Computed values

Crystal & Symmetry & Method & Remark & Energy of mixing from Ba4Ir2O9 and Sr4Ir2O9 in the P-3m1 structure [meV/atom] \\
\hline
Ir$_{2}$Sr$_{2}$Ba$_{2}$O$_{9}$ & P$\bar{3}$m1 & r2SCAN meta-GGA & doubtful: the cell and its end members may not have kept one structure & 37.84 \\